Calculations on oxygen vacancy near the a-Al₂O₃/a-InGaZn₄O₇ interface (1.0 Å into the a-InGaZn₄O₇ from interface 1) with HISS (remark: one site in one model; shallow levels aren't counted; a lower structure may be missing) yield an equilibrium charge state for E_F = E_VBM of a-InGaZn₄O₇ of 2 e and a defect charge state with the Fermi level at the conduction band edge of amorphous InGaZn₄O₇ of 0.00 e.